ordered Hg$_{0.5}$Zn$_{0.5}$Se (Cm, monoclinic), ordering with Pm symmetry, 50% of pairs unlike; DFT (r2SCAN); configurational energy (R3m ordering taken as zero): 0.018 meV/atom